DFT results

spinel nickel germanate, under biaxial strain of -1% in the (001) plane
functional: GGA-PBEsol
remark: without LO-TO splitting
top zone-centre optical mode: 684 cm-1